First-principles data

## TiN(001)/HfO₂(010)/TiN(001) heterostructure with HfO₂ in the monoclinic phase, O on N's site (in the electrode's outer plane; nearest its centre are O at 0.0 Å, Ti at 2.1 Å and Ti at 2.1 Å) in a stack
PBEsol on r2SCAN geometries results
remark: atoms' shifts narrowly missed their lab check; one small model of the interface; the stack has a lower, rebuilt form
initial-state N 1s binding-energy shift caused by the defect (one atom 3.1 Å from the defect's centre): 0.04 eV
initial-state O 1s binding-energy shift caused by the defect (mean over 2 atoms 3.2 Å from the defect's centre): 0.06 eV

## perovskite SrTiO₃ with 1 Bi and 1 Li both substituting for Sr per 4 formula units, lowest arrangement found, stress-free, space group Pm, pseudocubic axes a ≤ b ≤ c
DFT (LDA) results
remark: not checked against measurements
lattice constant a: 3.818 Å
lattice constant b: 3.826 Å
lattice constant c: 3.873 Å
volume per formula unit: 56.57 Å³
mean bond angle at the anions that join octahedra: 158.6 degrees
largest deviation of a cell angle from 90°: 1.0 degrees

## substrate-free ZrO₂ film with a thickness of 8 cation layers, cut parallel to the (101) plane of the polar Pca21 crystal, polar axis c, 1×2 cell, with 1 × (F⁻ added on the positive face and O replaced by F on the negative face) per 74 Å² cell
r2SCAN+rVV10 results
remark: not checked against measurements
spacing between cation layers 7 and 8 (counted from the polarization's positive face): 1.637 Å

## gaseous GeH3(nPr)
PBE0-D3(BJ) results
Ge-H distance (centre to ligand): 1.530 Å
Ge-C distance (centre to ligand): 1.952 Å
intrinsic atomic orbital charge on the central Ge: 0.49 e
Bader charge on the central Ge: 1.42 e